formula; symmetry; method; result; experiment
silica; No. 6; r²SCAN; "optical dielectric constant 2.14; min ω_opt(Γ) 31 cm⁻¹; highest optical phonon frequency for q → 0 including the nonanalytic term 1273 cm⁻¹; mean infrared-active phonon frequency 549 cm⁻¹"; SiO2 (phase not stated): electronic permittivity 2.3 (square of refractive index)
BiTiTaO₆; No. 33; r2SCANh; "optical dielectric constant 5.77; min ω_opt(Γ) 31 cm⁻¹; highest optical phonon frequency for q → 0 including the nonanalytic term 880 cm⁻¹"; -
cesium tetragermanate; No. 19; r2SCAN0; "optical dielectric constant 2.71; min ω_opt(Γ) -44 cm⁻¹; highest optical phonon frequency for q → 0 including the nonanalytic term 983 cm⁻¹"; -
SrBrF₅; No. 2; PBE0; "optical dielectric constant 2.14; min ω_opt(Γ) 47 cm⁻¹; highest optical phonon frequency for q → 0 including the nonanalytic term 598 cm⁻¹"; -
lead zirconate; No. 55; r2SCANh; "optical dielectric constant 5.32; min ω_opt(Γ) 29 cm⁻¹; highest optical phonon frequency for q → 0 including the nonanalytic term 790 cm⁻¹"; electronic permittivity 4.8
Na₂Sn₂Br₃Cl₃; No. 146; r²SCAN; optical dielectric constant 3.63; -
La₃N₂F₃; No. 12; r2SCANh; "optical dielectric constant 4.09; min ω_opt(Γ) 69 cm⁻¹; highest optical phonon frequency for q → 0 including the nonanalytic term 650 cm⁻¹"; -
NbWO5; P4/n; HSE06, on the structure from r2SCAN+U; optical dielectric constant 5.47; -
Mn2Sb2S5; C2/m; PBEsol+U, on the structure from r2SCAN+rVV10; optical dielectric constant 15.78; -
Hf₂TiO₆; No. 14; r²SCAN; "optical dielectric constant 5.08; min ω_opt(Γ) 56 cm⁻¹; highest optical phonon frequency for q → 0 including the nonanalytic term 833 cm⁻¹"; -
La2O2(O2); Immm; r²SCAN; "optical dielectric constant 3.78; min ω_opt(Γ) 113 cm⁻¹; highest optical phonon frequency for q → 0 including the nonanalytic term 868 cm⁻¹; combined spectral width of the hyperbolic regions 260 cm⁻¹; lowest polar transverse optical phonon frequency ωTO 171 cm⁻¹"; -
VWO₅; No. 2; HSE06, on the structure from r2SCAN+U; optical dielectric constant 5.47; -